HSE12s gives AlIn2Y (space group P4/mmm) a GH of 37.45 GPa, a Hill-averaged Young's modulus of 94.02 GPa, a C11 of 118.1 GPa, a C12 of 36.69 GPa, a C13 of 39.65 GPa and a C33 of 108.4 GPa.

PET-MAD-S 1.6 (machine-learned potential) predicts that Au2NaCs3AsP (space group Pm) has a GH of 4.24 GPa, a Hill-averaged Young's modulus of 11.66 GPa, a ν (Hill average) of 0.375, a polycrystalline longitudinal sound velocity of 2.028 km/s, a transverse elastic wave velocity in the polycrystal of 0.907 km/s and a Debye temperature ΘD from the average sound velocity of 91.32 K.

PET-MAD-S 1.6 (machine-learned potential) gives CsHgInBr6 (space group P312) a GH of 5.43 GPa, a Hill-averaged Young's modulus of 14.78 GPa, a C11 of 27.42 GPa, a C12 of 16.57 GPa, a C13 of 12.59 GPa and a C33 of 21.87 GPa.

PET-OMat-S (machine-learned potential) predicts that Al6Ni2WNb3 (space group R3m) has a GH of 107.4 GPa, a Hill-averaged Young's modulus of 262.8 GPa, a highest Gamma-point phonon wavenumber of the calculated cell of 530.7 cm-1, a W2NiAl3–Nb2NiAl3 mixing energy (R-3m endmembers as reference) of -5.765 meV/atom, a ν (Hill average) of 0.223 and a polycrystalline longitudinal sound velocity of 6.577 km/s.

SevenNet-l3i5 (machine-learned potential) predicts that Ga2Ru2LaB (space group P4/mmm) has a GH of 50.45 GPa, a Hill-averaged Young's modulus of 133.1 GPa, a C11 of 252.1 GPa, a C12 of 98.08 GPa, a C13 of 67.96 GPa and a C33 of 166.1 GPa.

HSE03 gives PbGaTi4 (space group P-6m2) a GH of 62.42 GPa, a Hill-averaged Young's modulus of 160.4 GPa, a C11 of 216.3 GPa, a C12 of 118.7 GPa, a C13 of 51.80 GPa and a C33 of 244.5 GPa.

PET-OMat-S (machine-learned potential) gives PtCo3Mg4Sb4 (space group P-43m) a GH of 38.84 GPa, a Hill-averaged Young's modulus of 101.4 GPa, a highest Gamma-point phonon wavenumber of the calculated cell of 282.5 cm-1, a MgCoSb–MgPtSb mixing energy (F-43m endmembers as reference) of -2.382 meV/atom, a ν (Hill average) of 0.305 and a polycrystalline longitudinal sound velocity of 4.499 km/s.

DFT (PBEsol) predicts that calcium selenate (CaSeO4) (space group I-4) has a GH of 1.70 GPa, a Hill-averaged Young's modulus of 4.61 GPa, a ν (Hill average) of 0.356, a polycrystalline longitudinal sound velocity of 1.947 km/s, a transverse elastic wave velocity in the polycrystal of 0.921 km/s and a Debye temperature ΘD from the average sound velocity of 105.2 K.

DFT (PBEsol) gives BaKSb (space group F-43m) a GH of 9.80 GPa, a Hill-averaged Young's modulus of 25.43 GPa, a C11 of 36.79 GPa, a C12 of 12.94 GPa and a C44 of 8.60 GPa.

DFT (PBEsol) predicts that Mn2CuAs2O8 (space group P-1) has a GH of 26.73 GPa, a Hill-averaged Young's modulus of 71.50 GPa, a maximum atom-resolved spin moment of 3.893 Bohr magnetons, a ν (Hill average) of 0.338, a polycrystalline longitudinal sound velocity of 4.859 km/s and a transverse elastic wave velocity in the polycrystal of 2.405 km/s.

GFN1-xTB (tight binding) predicts that Ga2AlPAs2 (space group I-4m2) has a GH of 31.35 GPa, a Hill-averaged Young's modulus of 80.47 GPa, a C11 of 110.2 GPa, a C12 of 29.33 GPa, a C13 of 47.14 GPa and a C33 of 89.74 GPa.

DFT (PBEsol) gives HgCaF4 (space group P4/nmm) (SL with (m, n) = (2, 2)) a GH of 26.86 GPa, a Hill-averaged Young's modulus of 73.60 GPa, a ν (Hill average) of 0.370, a polycrystalline longitudinal sound velocity of 4.529 km/s, a transverse elastic wave velocity in the polycrystal of 2.057 km/s and a Debye temperature ΘD from the average sound velocity of 287.8 K.